Simulation summary

## reaction Ru(C2H5)Cp(CO)2* → Ru(C2H5)Cp(CO)* + CO* on Ru(10-15) precovered with 8.9 O per nm², slab cell with a surface area of 1.69 nm²
r2SCAN+rVV10//rev-vdW-DF2 results
remark: the same calculation in rev-vdW-DF2 missed its lab check on clean surfaces' barriers; the layer has a lower arrangement that the search missed; the barrier may be too high, as the path starts above the reactants' lowest state; the layer rearranges into a higher form than its reference, and a lower one may exist; the search may have missed a lower arrangement of the layer; it binds differently on the clean surface
energy of the transition state less that on the clean surface, both relative to the gas: 2.47 eV